DFT results

silanol-terminated SiO2 (α-cristobalite, (101) face) with 4.9 single ≡Si–OH sites per nm², Al atom (bonded to 3 O, and to O of the surface) of intact adsorbed Al(OEt)3, adsorbed at an areal density of 0.61/nm² by r2SCAN+rVV10 -> shortest Al–O bond length 1.69 Å, maximum bond distance r_max(Al–O) 1.73 Å, Al(adsorbate)-O(surface) bond distance 1.92 Å, z coordinate relative to the highest non-hydrogen atom of the slab without adsorbate 1.6 Å